HSE06 hybrid DFT run on CuPt-ordered GaAlAs2 finished: calculated lowest direct band-gap energy E_dir = 1.778 eV